DFT results

compound, symmetry, case, theory, "nearest-neighbour distance dNN of Au (neighbour: Ge), charge +1 [Å]", off-center displacement of Au (charge state +1) [Å], "nearest-neighbour distance dNN of Au (neighbour: Ge), charge 0 [Å]", off-center displacement of Au (charge state 0) [Å], "nearest-neighbour distance dNN of Au (neighbour: Ge), charge -1 [Å]", off-center displacement of Au (charge state -1) [Å]
diamond-cubic Ge, Fd-3m, Au on Ge's site, DD-RSH-CAM, 2.44, 0.14, 2.43, 0.10, 2.42, 0.03